Calculated properties

[revPBE] monoclinic intermetallic Mn4Pd2AlBi (Cm) (remark: not the ground state): D(E) averaged from about 0.2 eV below to about 0.2 eV above E_F = 0.758 states/eV per atom, spin polarisation of the electronic states near the Fermi level = -48.30 %, largest local spin magnetic moment μ_spin = 3.985 μB
[PBE] orthorhombic intermetallic TiCoIrAl (Pmmm), -1% (010) biaxial strain: volume per atom = 13.4 Å³/atom
[SevenNet-0 (machine-learned potential)] TiMo7 (P2/m): volume per atom = 15.9 Å³/atom
[PBE] L10 TaIr: formation energy = -0.59 eV per atom
[PBEsol] rhombohedral KRbCo2O3 (potassium rubidium cobalt oxide) (R-3m), with the lattice vectors of KRbSn2O3: net magnetic moment μ = 0.43 μB per atom
[PBE+D3(BJ)] BiSbSe2Cl2 (P21/m): computed minimum direct band gap = 1.484 eV
[HSE06@PBE] orthorhombic BAl2N3 (Immm): computed bandgap energy = 3.55 eV
[PET-OMat-S (machine-learned potential)] cubic ordered GaSb0.25As0.75 (P-43m): bulk modulus B_0 = 54 GPa
[LDA] trigonal intermetallic MnFePd (P3m1): density = 10.51 g cm⁻³, mean nearest-neighbour (NN) spacing = 2.380 Å, unit-cell edge length a = 2.534 Å, length of lattice vector c = 6.171 Å, ⟨d_NN⟩ (Pd site, 12-fold coordination) = 2.586 Å
[PBE] rutile MnF2 (P42/mnm) (remark: doubtful): directionally averaged hole effective mass (harmonic mean) = 3.413 mₑ
[PBE] orthorhombic BaSrRu2O6 (barium strontium ruthenium oxide) (Amm2), uniaxial strain ε = +3% along [100]: unit-cell edge length a = 7.763 Å, cell length b = 3.271 Å, length of lattice vector c = 10.31 Å, density = 6.636 g cm⁻³, mean nearest-neighbour (NN) spacing = 2.149 Å, shortest Sr–X distance (X in the first shell) = 2.575 Å
[PBE+D3] LiSiH3O3 (Pna21): computed minimum direct band gap = 5.006 eV
[HSE06@PBE] tetragonal ordered Al0.75In0.25N (I4/mmm), under uniaxial strain of +2.4% in the [001] direction, other dimensions fixed: computed bandgap energy = 3.17 eV
[PBE] rhombohedral intermetallic PdNi (R-3m): net magnetic moment μ = 0.53 μB per atom
[LDA] orthorhombic nickel monosilicide (Pnma): formation energy = -0.60 eV per atom [experimental value: formation enthalpy -85.9 kJ/mol]
[PBE+D3(BJ)] HfSnS2Se2 (P3m1), -1.5% biaxial strain in the (0001) plane: strain component in the direction normal to (0001) = 0.826 %
[PBE+U] KCr4V3O12 (R-3): largest local spin magnetic moment μ_spin = 3.110 μB
[PBE] rhombohedral ordered Mg0.5Zn0.5O (R-3m), -2.4% (0001) biaxial strain: static ε_r = 15.7
[PBEsol] Co3PtSi4 (R3), +3.38% shear strain between [11-20] and [0001]: mean nearest-neighbour (NN) spacing = 2.337 Å, shortest Co–X distance (X in the first shell) = 2.324 Å, longest Co–neighbour distance in the first coordination sphere = 2.854 Å
[PET-OMat-S+D3(BJ) (machine-learned potential)] trigonal CdHgSTe (P3m1), +1.6% (0001) biaxial strain (remark: without LO-TO splitting): highest phonon wavenumber at q = 0 (without LO–TO splitting) = 252 1/cm
[PBEsol] cubic CaWO3 (calcium tungsten oxide) (Pm-3m): volume per atom = 12.2 Å³/atom
[MACE-MPA-0 (machine-learned potential)] monoclinic Li4MgCdO4 (lithium magnesium cadmium oxide) (C2/m) (remark: without LO-TO splitting): highest phonon wavenumber at q = 0 (without LO–TO splitting) = 568 1/cm
[PBE] monoclinic intermetallic Mg10TlAl (C2): D(E) averaged from about 0.4 eV below to about 0.4 eV above E_F = 0.406 states/eV per atom
[PET-OMat-S (machine-learned potential)] monoclinic intermetallic Ag2Cu3NiSn2 (Pm), uniaxial strain ε = -4.5% along [010]: strain energy = 7.712 meV atom⁻¹, axial stress under uniaxial loading (tensile positive) = -3.216 GPa
[PBEsol] WMo (Cmmm), +1% uniaxial strain along [001] (remark: doubtful): strain energy = 1.425 meV atom⁻¹
[PET-MAD-S 1.6 (machine-learned potential)] monoclinic Nb3Mo5N8 (niobium molybdenum nitride) (Cm), under uniaxial strain of +1.6% in the [100] direction, other dimensions fixed: strain energy = -2.311 meV atom⁻¹, axial stress under uniaxial loading (tensile positive) = 2.936 GPa
[PBEsol] vanadium(IV) sulfide (VS2), 2D sheet (remark: without LO-TO splitting): highest phonon wavenumber at q = 0 (without LO–TO splitting) = 454 1/cm
[PBEsol] rhombohedral Ag4AsF (R-3m), at p = 10 GPa: D(E) averaged from about 0.2 eV below to about 0.2 eV above E_F = 0.163 states/eV per atom
[PET-OMAD-S (machine-learned potential)] tetragonal In2GaSbAs4 (I-4): formation energy = -0.01 eV per atom
[r2SCAN] trigonal Ni3Si5As (P3m1) (remark: doubtful: it includes the strain energy of another functional's geometry): formation energy = -0.26 eV per atom
[SevenNet-0 (machine-learned potential)] orthorhombic Ga2YN3 (gallium yttrium nitride) (Immm): lowest zone-centre optic mode frequency (negative when imaginary) = -221.1 1/cm
[LDA] Ga2AlN3 (P3m1): volume per atom = 10.8 Å³/atom